DFT (r2SCAN) gives tetragonal Hf4ZrN4 [I4/m, no. 87] a volume of 13.0 Å³/atom.

GW (G0W0@HSE06) predicts that zinc-blende InAs (start: HSE06) has a calculated band gap of 0.52 eV. As measured, it has a band gap of 0.36 eV (zinc blende).